formula & symmetry & method & calculated VBM–CBM gap [eV] \\
\hline
CdCu & P4/mmm & HSE06 & 0.00 \\